Computed values

The (100) surface of Ca4FeO5 (I4/m) (14.7 Å film) was studied in MS-B86bl, where its largest single-site spin moment (m_max) equals 3.602 μ_B.

Within LDA, Ag substituting for Cu in PtCuTe4 (P2/m) (1 in 8) (remark: doubtful: it includes the strain energy of another functional's geometry) is found to have a substitutional energy of 0.09 eV.

Within r²SCAN+D3(BJ)-ATM+SOC, the Sb_{Te} defect (next to 3 Cd and 1 Hg) in monoclinic MgCd2Hg4Te7 (Cm, no. 8) (sublattice concentration 1/21) (remark: doubtful: it includes the strain energy of another functional's geometry) is found to have a substitutional energy of 1.30 eV.

the tetragonal ZrTaC2 (100) surface (P4/nmm, no. 129) (film 6.4 angstroms in thickness) was studied in r²SCAN+SOC (remark: doubtful: it includes the strain energy of another functional's geometry), where its surface energy σ equals 3.35 J/m^2.

Within r2SCAN, Pt substituting for Fe (site 1 of 4) in Sc3Fe8Ga (Cm) (1 in 24) is found to have a substitutional energy of -1.82 eV.

A neutral F vacancy in KOsF6 (R-3) (24-atom cell) was studied in BEEF-vdW, where its M_tot per cell equals 8.001 μ_B and its largest single-site spin moment (m_max) equals 2.206 μ_B.

the trigonal V2CoNi2Si4 (11-20) surface (P3m1, no. 156) (film 3.8 angstroms in thickness) was studied in PBEsol, where its magnetization M equals 0.50 Bohr magnetons per atom.

A neutral Nb vacancy (11-fold site) in Nb5Ga2Sb (I4/mcm) (32-atom cell) was studied in r²SCAN+SOC, where its N(E) within ~0.4 eV of E_F equals 0.467 states/eV per atom.

Within HSE06, hexagonal Sc3Pd2Zn3 (P-62m, no. 189) is found to have a N(E) within ~0.4 eV of E_F of 0.513 states/eV per atom.

A neutral B interstitial in La2Zn4Ga3Sn (P-4m2) (30-atom cell, from the pure elements) was studied in LDA (remark: doubtful: it includes the strain energy of another functional's geometry), where its formation energy equals 2.56 eV.

trigonal Ni2InGa2 (P-3m1, no. 164) was studied in r2SCAN, where its lattice parameter along the a axis equals 4.245 Å, its c-axis length equals 4.838 Å, its density ρ equals 8.173 g cm⁻³, its average nearest-neighbor distance equals 2.415 Å and its shortest interatomic contact equals 2.380 Å.

cubic MgCu2In (Fm-3m, no. 225) was studied in r²SCAN+SOC, where its N(E) within ~0.2 eV of E_F equals 0.204 states/eV per atom and its mean carrier speed at the Fermi energy equals 13.00 10⁵ m/s.

A neutral O vacancy in CaCu6O8 (Fm-3m) (30-atom cell, from the pure elements) was studied in PBEsol, where its formation energy equals 2.06 eV.

Within PBEsol, the In_{i}^× defect in cubic Ir3In7 (Im-3m, no. 229) (40-site supercell) (remark: doubtful) is found to have a M_tot per cell of 0.473 μ_B and a largest single-site spin moment (m_max) of 0.055 μ_B.

Within MACE-MPA-0+D3(BJ) (machine-learned potential), Mg2Cd2TeS3 (Cm) is found to have a Voigt–Reuss–Hill shear modulus of 12.83 GPa, an E_VRH of 35.46 GPa, a Γ-point frequency of the computational cell's topmost phonon branch of 346.2 cm-1, a mixing energy relative to MgCdTe2 and MgCdS2 in the Cm structure of 48.01 meV/atom, a Poisson's ratio (Hill) of 0.383 and an aggregate compressional wave velocity V_P of 4.136 km/s.

orthorhombic Na2CuAs (Cmcm, no. 63) was studied in r2SCAN, where its Voigt–Reuss–Hill shear modulus equals 20.85 GPa, its E_VRH equals 51.99 GPa, its Poisson's ratio (Hill) equals 0.247, its aggregate compressional wave velocity V_P equals 4.106 km/s, its polycrystalline shear wave velocity equals 2.380 km/s and its Debye temperature Θ_D from the average sound velocity equals 285.9 K.

Within PBEsol, tetragonal MgHgSi2P4 (I-4, no. 82) is found to have a Voigt–Reuss–Hill shear modulus of 37.17 GPa, an E_VRH of 96.68 GPa, a C11 of 119.8 GPa, a C12 of 61.76 GPa, a C13 of 65.71 GPa and a C33 of 102.4 GPa.

The Va_{N}^× defect in tetragonal gallium(III) nitride (GaN) (P4_2/mnm, no. 136) (32-site supercell) was studied in r2SCAN, where its mean radial shift ⟨Δr⟩ of the defect's first neighbours (negative if inward) equals -0.057 Å and its maximum atomic displacement in the host lattice equals 0.112 Å.

The Zr_{Mg} defect in wurtzite magnesium selenide (P6_3mc, no. 186) (sublattice concentration 1/36) was studied in r2SCAN, where its M_tot per cell equals 2 μ_B and its largest single-site spin moment (m_max) equals 1.209 μ_B.

The Va_{I}^× defect (2-fold site) in monoclinic Zn3PBrI2 (Pm, no. 6) (28-site supercell, all Δμ = 0 relative to the elemental phases) was studied in r²SCAN+D3(BJ)-ATM, where its formation energy equals 3.36 eV.

Within SevenNet-0 (machine-learned potential), Zr substituting for Hf in HfTaV2Ge2 (P4mm) (1 in 4) is found to have a substitutional energy of -0.10 eV.

the tetragonal AgCu3 (110) surface (P4/mmm, no. 123) (film 7.6 angstroms in thickness) was studied in LDA (remark: doubtful: it includes the strain energy of another functional's geometry), where its surface energy σ equals 1.87 J/m^2.

Within TM, orthorhombic Sr2CaCr3Ni3P6 (F222, no. 22) is found to have a N(E) within ~0.4 eV of E_F of 0.654 states/eV per atom.

trigonal Cs2Sb2Al2O7 (P-3m1, no. 164) was studied in revM11, where its calculated widest DOS gap near the Fermi level E_F equals 9.787 eV and its calculated occupied-unoccupied gap equals 9.787 eV.

Within HSE06, tetragonal Sr2Pd4ZnSi3 (P-4m2, no. 115) is found to have a N(E) within ~0.4 eV of E_F of 0.403 states/eV per atom.

the trigonal GaAl3N2P2 (11-20) surface (P3m1, no. 156) (film 8.7 angstroms in thickness) was studied in LDA, where its valence band maximum below the vacuum level equals 5.28 eV.

The Cl_{Se} defect (next to 3 Zr) in trigonal ZrPtSe2Te2 (P3m1, no. 156) (sublattice concentration 1/8) was studied in r²SCAN+SOC, where its N(E) within ~0.4 eV of E_F equals 0.283 states/eV per atom.

the tetragonal Ir2PdGa3 (110) surface (P4/mmm, no. 123) (film 6.2 angstroms in thickness) was studied in r²SCAN+D3(BJ)+SOC, where its surface energy σ equals 1.91 J/m^2.

Within r²SCAN+SOC, the tetragonal Mg5La4Y (110) surface (P4/mmm, no. 123) (film 11.0 angstroms in thickness) (remark: doubtful: it includes the strain energy of another functional's geometry) is found to have a surface energy σ of 0.86 J/m^2.

The (001) surface of Ti2Sn (I4/mmm) (4.5 Å film) was studied in BEEF-vdW, where its surface energy σ equals 2.42 J/m^2.

rhombohedral CoCu (R3m, no. 160) was studied in PBEsol, where its lattice parameter along the a axis equals 2.469 Å and its c-axis length equals 49.39 Å.

the cubic TiFeCoSn (110) surface (F-43m, no. 216) (film 4.2 angstroms in thickness) was studied in PBEsol+SOC (remark: doubtful), where its calculated bandgap energy equals 0.00 eV.